{"compound": "InAlO3", "system": "sheet, two layers, turned 180°, O over a deeper O", "method": "HSE03", "remark": "doubtful: the step to a band edge, which was taken from another method's bands, may not hold here", "workfunction [eV]": 8.9}
{"compound": "HfTe₂", "system": "2D sheet, parallel-stacked bilayer with Te directly above non-interfacial Te", "method": "PBEsol", "workfunction [eV]": 4.8}
{"compound": "IrO₂", "system": "2D sheet, parallel-stacked bilayer with O directly above non-interfacial O", "method": "r2SCAN+D3(BJ)", "workfunction [eV]": 6.7}
{"compound": "NbS₂", "system": "2D sheet, parallel-stacked bilayer with S directly above non-interfacial S", "method": "rVV10", "workfunction [eV]": 5.5}
{"compound": "TiTe₂", "system": "2D sheet, parallel-stacked bilayer, Te on top of Te", "method": "LDA", "workfunction [eV]": 5.1}
{"compound": "NiSO", "system": "2D sheet, bilayer, 180° twist, O on top of Ni", "method": "rev-vdW-DF2", "remark": "doubtful", "workfunction [eV]": 5.4}
{"compound": "TaSSe", "system": "sheet, two layers, parallel, Se over S", "method": "r2SCAN", "remark": "doubtful", "workfunction [eV]": 5.9}
{"compound": "BeSiCS", "system": "2D sheet, two monolayers stacked with a 180° twist, sulfur above sulfur", "method": "PBE+D3", "remark": "doubtful", "workfunction [eV]": 4.9}
{"compound": "NbSe₂", "system": "2D sheet, 2L, θ = 180°, Se-over-hollow registry", "method": "LDA", "workfunction [eV]": 5.8}
{"compound": "Ge2SbScSe5", "system": "sheet, two layers, turned 180°, Se over a deeper Se", "method": "rev-vdW-DF2", "remark": "doubtful", "workfunction [eV]": 4.2}
{"compound": "SnSeTe", "system": "2D sheet, bilayer, 180° twist, Te on top of Se", "method": "r2SCAN+D3(BJ)", "remark": "doubtful", "workfunction [eV]": 5.4}
{"compound": "GeSb₂Te₄", "system": "2D sheet, parallel-stacked bilayer, Te on top of Te", "method": "PBE", "remark": "doubtful", "workfunction [eV]": 3.9}